Computed values

Compound & System & Theory & Remark & Result \\
\hline
Si27C18O45H54 supercell representing low-k OSG (SiCOH) with 2 terminal methyls per 3 Si & one N2 molecule, at one cell's bottleneck, centred 1.83 Å from the nearest atom of the undisturbed glass, closest contact N to H 2.52 Å & rev-vdW-DF2 on r²SCAN+rVV10 geometries & not checked against measurements; the glass is a bond-switching model; one of the path's saddles is unconfirmed, so the barrier may be too low; the top is approximate, as no saddle converged & activation energy for permeation, from the gas phase to the top of the easiest path through the glass 0.33 eV; percolation barrier for diffusion through the glass, measured from the deepest site 0.56 eV \\
Si40C44H60 model of a-SiC:H at 42 at% H & one He atom & r²SCAN+rVV10 & not checked against measurements; the glass is a bond-switching model & median percolation barrier for permeation through 5 glass cells, each measured from the free gas 0.58 eV; ZPVE-corrected permeation energy barrier (top of the easiest percolation path through the glass, free gas taken as zero, median over 5 cells) 0.63 eV; median diffusion barrier over 5 cells (highest point on the lowest-barrier path through the glass, relative to the lowest-energy site) 0.60 eV; diffusion activation barrier E_D with zero-point vibrational energy (deepest well to the highest point on the easiest path through the amorphous matrix, median for 5 cells) 0.62 eV \\
Si4O5N2 (amorphous) & one triplet O2 molecule, at one cell's bottleneck, in a ring of 7 Si, 2 N and 5 O atoms, centred 2.02 Å from the nearest atom of the undisturbed glass, closest contact O to N 2.32 Å & r²SCAN+rVV10 & not checked against measurements; a learned potential made the glass; the search can miss sites where the gas takes an electron or reacts & activation energy for permeation, from the gas phase to the top of the easiest path through the glass 2.03 eV; percolation barrier for diffusion through the glass, measured from the deepest site 2.29 eV; ΔE_ZPE for the barrier to permeation 0.06 eV \\
SiO2 (amorphous) & one triplet O2 molecule, at one cell's bottleneck, in a ring of 7 Si and 7 O atoms, centred 2.25 Å from the nearest atom of the undisturbed glass, closest contact O to O 2.52 Å & rev-vdW-DF2 on r²SCAN+rVV10 geometries & not checked against measurements; a learned potential made the glass; the search can miss sites where the gas takes an electron or reacts & activation energy for permeation, from the gas phase to the top of the easiest path through the glass 0.59 eV; percolation barrier for diffusion through the glass, measured from the deepest site 0.81 eV \\
Si28B6P4O75 glass (a borophosphosilicate with Si, B and P in the atomic proportions 14:3:2) & one triplet O2 molecule & r²SCAN on r²SCAN+rVV10 geometries & not checked against measurements; the glass is a bond-switching model; the search can miss sites where the gas takes an electron or reacts & median percolation barrier for permeation through 5 glass cells, each measured from the free gas 0.71 eV; median diffusion barrier over 5 cells (highest point on the lowest-barrier path through the glass, relative to the lowest-energy site) 0.74 eV \\
a-SiOCN (11 at.% H, Si40O40N18C10H14 supercell) & one NO molecule & r²SCAN+rVV10 & not checked against measurements; the glass is a bond-switching model; the search can miss sites where the gas takes an electron or reacts; in some cells the top is approximate, as no saddle converged, or the gas only turns or shifts at the saddle & median percolation barrier for permeation through 5 glass cells, each measured from the free gas 0.38 eV; ZPVE-corrected permeation energy barrier (top of the easiest percolation path through the glass, free gas taken as zero, median over 5 cells) 0.43 eV; median diffusion barrier over 5 cells (highest point on the lowest-barrier path through the glass, relative to the lowest-energy site) 0.76 eV; diffusion activation barrier E_D with zero-point vibrational energy (deepest well to the highest point on the easiest path through the amorphous matrix, median for 5 cells) 0.78 eV \\
amorphous Si42C10O64 cell representing H-free SiOC with 9 at.% C & one H2 molecule, at one cell's bottleneck, in a ring of 6 Si, 1 C and 5 O atoms, centred 1.72 Å from the nearest atom of the undisturbed glass, closest contact H to O 2.18 Å & PBE0-D3(BJ) on r²SCAN+rVV10 geometries & not checked against measurements; the glass is a bond-switching model & activation energy for permeation, from the gas phase to the top of the easiest path through the glass 0.93 eV; percolation barrier for diffusion through the glass, measured from the deepest site 1.08 eV \\
organosilicate glass (SiCOH) with CH2 as a quarter of its bridges (modelled as Si32C16O48H32) & one Ar atom, at one cell's bottleneck, in a ring of 8 Si, 2 C and 6 O atoms, centred 1.72 Å from the nearest atom of the undisturbed glass, closest contact Ar to H 2.66 Å & r²SCAN on r²SCAN+rVV10 geometries & not checked against measurements; the glass is a bond-switching model & activation energy for permeation, from the gas phase to the top of the easiest path through the glass 0.85 eV; percolation barrier for diffusion through the glass, measured from the deepest site 0.90 eV \\
amorphous SiO2 with one OH group to six Si (modelled as Si36O75H6) & one Xe atom & r²SCAN on r²SCAN+rVV10 geometries & not checked against measurements; the glass is a bond-switching model & median percolation barrier for permeation through 5 glass cells, each measured from the free gas 2.22 eV; median diffusion barrier over 5 cells (highest point on the lowest-barrier path through the glass, relative to the lowest-energy site) 2.31 eV \\